First-principles data

formula, case, method, remark, adsorption energy relative to that on the clean surface (positive = destabilized) [eV]
BH3(ad) on a Rh(111) slab preloaded with 1.9 acac ligands per nm², "1.57 nm² cell, acac: acetylacetonate", r2SCAN+rVV10//rev-vdW-DF2, the same calculation in rev-vdW-DF2 missed its lab check on clean surfaces; the slab's lower magnetic state isn't used; the clean surface's cell may differ in width, 0.20
Ir(MeCp)(chd) adsorbed on Ir(111) precovered with 5.6 NH per nm², "1.61 nm² cell, chd: 1,3-cyclohexadiene", RPBE//rev-vdW-DF2, the same calculation in rev-vdW-DF2 missed its lab check on clean surfaces; the layer has a lower arrangement that the search missed; the search may have missed a lower arrangement of the layer; it binds differently on the clean surface, -0.20
Ru(CO)4 adsorbed on Ru(0001) precovered with 7.9 O per nm², 1.02 nm² cell, rev-vdW-DF2, this method missed its lab check on clean surfaces; an adsorbed state may be short-lived; it may split as it lands, 1.44
Al(CH3)3 adsorbed on Al/Ni-terminated NiAl(110) precovered with 7.5 Cl per nm², 0.94 nm² cell, RPBE//rev-vdW-DF2, the same calculation in rev-vdW-DF2 missed its lab check on clean surfaces; it binds differently on the clean surface, 0.26
"MoO2F2* on H-precovered Mo(110), 10.7 H nm⁻²", 1.12 nm² cell, rev-vdW-DF2, this method missed its lab check on clean surfaces; it may split as it lands, 0.48
atomic Cl adsorbed on Si-terminated CoSi2(111) precovered with 2.0 Co(Cp) per nm², 1.49 nm² cell, rev-vdW-DF2, this method missed its lab check on clean surfaces; the clean surface's cell may differ in width, -0.45
Si2H6 adsorbed on Si-terminated C54-TiSi2(111) precovered with 3.7 N(CH3)2 per nm², 1.36 nm² cell, RPBE//rev-vdW-DF2, the same calculation in rev-vdW-DF2 missed its lab check on clean surfaces; an adsorbed state may be short-lived; it may split as it lands; it binds differently on the clean surface, -0.02
atomic C adsorbed on Al/Sc-terminated Al3Sc(111) precovered with 13.8 Al per nm², 1.16 nm² cell, r2SCAN+rVV10//rev-vdW-DF2, the same calculation in rev-vdW-DF2 missed its lab check on clean surfaces; an adsorbed atom has sunk below the surface, -0.13